Calculated properties

monoclinic AlIn2Ga3P6 (Cm) / DFT (PBE) (remark: doubtful: it includes the strain energy of another functional's geometry) / energy of mixing ΔE_mix (reference states: InGaP2 and AlGaP2, both in space group Cm): 10.85 meV per atom
monoclinic Al2InGa3P6 (Cm) / DFT (PBE) (remark: doubtful: it includes the strain energy of another functional's geometry) / energy of mixing ΔE_mix (reference states: InGaP2 and AlGaP2, both in space group Cm): 1.174 meV per atom